First-principles data

Calculations on an O atom (bonded to 1 In and 2 Zn; to 1 In and 3 Zn without the defect; 2.12 Å from the defect) at an O vacancy (charge +2; the missing O was bonded to 2 In and 1 Zn; nearest metals In at 2.0 Å, In at 2.1 Å, Zn at 2.8 Å, Zn at 3.5 Å and Ga at 3.6 Å) in InGaZnO4 in the amorphous state with r²SCAN (remark: such values missed their lab check; a learned potential made the glass; includes a lasting rearrangement of the glass) yield a C_Q(¹⁷O) of 5.16 MHz and an EFG tensor asymmetry of 0.39.